Simulation summary

OH-terminated wz-CoO(0001), 5.7 bridge-bonded OH per nm², a model for cobalt's native oxide, reaction [C5H7O2]* + MoCl5 → Cl* + [C5H7O2]MoCl4* at a full inhibitor layer of acetylacetone (enol) (bound by Hacac + OH* → C5H7O2* + H2O; 2.8 per nm²), less one molecule per cell,, surface cell area 1.40 nm² by optB88-vdW//r2SCAN+rVV10 (remark: not checked against measurements; in the adsorbed product the ligand only bridges to the surface; its electronic state is in doubt; other bonds change too; this method nearly closes the oxide's gap) -> final-state energy with products adsorbed, relative to reactants at infinite separation -3.19 eV
surface reaction Al(CH3)2ClI* + TaI4* ⟶ Ta(CH3)I4* + Al(CH3)ClI* on the Al-terminated Al3Ta(110) slab by r2SCAN+rVV10//rev-vdW-DF2 (remark: this method puts whole depositions too far uphill) -> reaction energy with each species adsorbed separately 0.35 eV
clean Si(001)-(2×1) surface with Ge as the topmost atomic layer, reaction Sb (second layer) + Ge (top layer) → Sb (top layer) + Ge (second layer) (direct exchange between the top two layers; the two bonded atoms swap places directly, with no adatom or vacancy to help), 2.36 nm² supercell by r2SCAN+rVV10 (remark: not checked against measurements) -> reaction energy, E(products) − E(reactants) -0.66 eV, reaction energy to the product, at the best site found -0.83 eV
elementary step ZnCl2* + * → ZnCl* + Cl* on Ni(111) by optB88-vdW//rev-vdW-DF2 (remark: this method puts whole depositions too far uphill) -> reaction energy with each species adsorbed separately -0.41 eV